Computed values

r2SCAN meta-GGA run on MgHg₅S₂Te₄ (space group P3m1) finished: V/N = 31.9 Å³/atom